1. zinc-blende InP (F-43m), Mg on In's site next to a vacancy of P, charge +2: r²SCAN (remark: such values missed their lab check, which had only other elements; one k-point can split like atoms by about 0.3 eV) P 2p core-electron binding energy shift ΔCEBE referenced to defect-free bulk (initial-state model, mean of 3 atoms at a distance of 3.0 Å from the defect centre) 0.01 eV, In 3d core-electron binding energy shift ΔCEBE referenced to defect-free bulk (initial-state model, mean of 3 atoms at a distance of 3.9 Å from the defect centre) 1.12 eV, In 3d core-electron binding energy shift ΔCEBE referenced to defect-free bulk (initial-state model, mean of 3 atoms at a distance of 4.3 Å from the defect centre) 0.34 eV, P 2p core-electron binding energy shift ΔCEBE referenced to defect-free bulk (initial-state model, mean of 2 atoms at a distance of 4.5 Å from the defect centre) 0.63 eV, In 3d core-electron binding energy shift ΔCEBE referenced to defect-free bulk (initial-state model, mean of 3 atoms at a distance of 5.0 Å from the defect centre) 0.26 eV, P 2p core-electron binding energy shift ΔCEBE referenced to defect-free bulk (initial-state model, mean of 3 atoms at a distance of 5.5 Å from the defect centre) 0.67 eV
2. reaction SiCl* + H* → HCl* + Si* on Ni-terminated δ-Ni2Si(100) (axes b < a < c) precovered with 15.3 Si per nm², A = 1.05 nm²: rev-vdW-DF2 (remark: this method missed its lab check on clean surfaces' barriers; the surface itself rearranges; the barrier may be too high, as the path starts above the reactants' lowest state) ΔE‡ from the separately adsorbed reactants 1.75 eV